Calculated properties

MACE-MPA-0 (machine-learned potential) gives InCo$_{2}$Sb (space group C2/m) a formation energy of 0.00 eV/atom.
rev-vdW-DF2 predicts that a free-standing 2D crystal of TaZrHfSe$_{6}$ (space group P312) (layer number N = 1) (remark: doubtful: it includes the strain energy of another functional's geometry) has a formation energy of -1.06 eV/atom.
PET-OMat-S (machine-learned potential) gives ScAl3Ga4S12 (space group R3) a formation energy of -0.84 eV/atom.
DFT (PBEsol) gives ZrWC2 (space group P-6m2) a formation energy of -0.15 eV/atom.
DFT-LDA gives SnO (space group Pmn21) a formation energy of -1.29 eV/atom. In experiments on SnO (P4/nmm), the formation enthalpy is -285.8 kJ/mol, or -1.481 eV/atom (298 K).
DFT (PBE) predicts that SnGe2N4 (space group P21/m) (remark: doubtful: it includes the strain energy of another functional's geometry) has a formation energy of 0.14 eV/atom.
DFT (PBE) predicts that SnZr$_{2}$Ba$_{3}$O$_{9}$ (space group Cmmm) has a formation energy of -2.93 eV/atom.
r²SCAN+D3(BJ) predicts that ZrW$_{2}$TaS$_{8}$ (space group Pmm2) has a formation energy of -1.14 eV/atom.